r²SCAN predicts that a neutral vacant Pb site in trigonal Pb2SnSe2Te (space group P-3m1, no. 164) (24-atom supercell) has an average outward breathing displacement of the defect's nearest neighbours of 0.127 Å and a largest displacement magnitude among host-lattice atoms of 0.323 Å. r²SCAN predicts that a neutral Zn-on-Nb antisite in tetragonal NbZn2Ga (space group P4/mmm, no. 123) (32-atom supercell) has an average outward breathing displacement of the defect's nearest neighbours of -0.018 Å and a largest displacement magnitude among host-lattice atoms of 0.035 Å. r²SCAN predicts that a neutral vacant P site (site 2 of 4) in orthorhombic ordered In0.4Ga0.6P0.8As0.2 (space group Imm2, no. 44) (30-atom supercell) has an average outward breathing displacement of the defect's nearest neighbours of -0.294 Å and a largest displacement magnitude among host-lattice atoms of 0.340 Å. r²SCAN predicts that a neutral vacant C site in tetragonal Hf4NbC4 (space group I4/m, no. 87) (36-atom supercell) has an average outward breathing displacement of the defect's nearest neighbours of 0.077 Å and a largest displacement magnitude among host-lattice atoms of 0.097 Å.